crystal; symmetry; functional; result
monoclinic Fe2Ni2Ir; C2/m, No. 12; DFT (r2SCAN); "interband part of Im ε(ω) at a photon energy of 0.5 eV 64; interband part of Im ε(ω) at a photon energy of 0.75 eV 51; interband part of Im ε(ω) at a photon energy of 1 eV 49; interband part of Im ε(ω) at a photon energy of 1.25 eV 43; interband part of Im ε(ω) at a photon energy of 1.5 eV 45; interband part of Im ε(ω) at a photon energy of 2 eV 30"
BaSrMgAsP; Cmc21; r2SCAN+rVV10; "Sr quadrupolar coupling constant CQ (absolute value) 36.7 MHz; highest ν_NQR(Sr) 6.09 MHz; electric field gradient Vzz at Mg -0.67 ×10²¹ V/m²; EFG asymmetry parameter η at the Mg site 0.97; Mg quadrupolar coupling constant CQ (absolute value) 3.23 MHz; highest ν_NQR(Mg) 0.859 MHz"
monoclinic Hf2CoSb; P21/m, No. 11; DFT (r2SCAN); "average Bader charge of Hf 1.45 e; average Bader charge of Co -1.59 e; average Bader charge of Sb -1.32 e"
tetragonal CuAg3Zn12; P4/mmm, No. 123; DFT (r2SCAN); "number of electrons in occupied 3d states per Cu atom 9.8; barycentre of the filled part of the Cu 3d band referenced to the Fermi energy -3.66 eV; number of electrons in occupied 4d states per Ag atom 9.8; barycentre of the filled part of the Ag 4d band referenced to the Fermi energy -5.88 eV; number of electrons in occupied 3d states per Zn atom 10; barycentre of the filled part of the Zn 3d band referenced to the Fermi energy -8.08 eV"
tetragonal CmSiO4; I41/amd, No. 141; DFT (r2SCAN); "mean net atomic charge of curium from Bader analysis 2.40 e; average Bader charge of Si 3.31 e; average Bader charge of O -1.43 e"
AgMo6Te6; C2/m; r2SCAN+rVV10; "average Bader charge of Ag 0.21 e; average Bader charge of Mo 0.47 e; average Bader charge of Te -0.51 e"
orthorhombic ScZr2N2; Immm, No. 71; DFT (r2SCAN); formation energy -1.6 eV per atom
triclinic Na5Li4Ti5O14; P1, No. 1; r2SCAN+U; total magnetic moment per atom 0.0 μ_B/atom